DFT results

Compound & Space group & System & Functional & Result \\
\hline
orthorhombic Co$_3$Ir & #65 & +3% biaxial strain parallel to (001) & SevenNet-l3i5 (machine-learned potential) & ΔE vs. the undeformed cell 29.23 meV atom⁻¹; average in-plane normal stress (+ tensile, − compressive) 12.36 GPa \\
In4AsN3 & P-43m & +2.25% uniaxial strain along [111] & GFN1-xTB (tight binding) & ΔE vs. the undeformed cell 1.413 meV atom⁻¹; uniaxial stress (+ tensile, − compressive) 1.105 GPa \\
TiSi3C4 & P3m1 & -0.8% biaxial strain in the (0001) plane & PET-MAD-S 1.6+D3(BJ) (machine-learned potential) & ΔE vs. the undeformed cell 2.260 meV atom⁻¹; average in-plane normal stress (+ tensile, − compressive) -4.231 GPa \\
ScCdInO4 & R3m & -1% biaxial strain in the (11-20) plane & DFT (PBE) & ΔE vs. the undeformed cell 1.296 meV atom⁻¹; average in-plane normal stress (+ tensile, − compressive) -1.457 GPa \\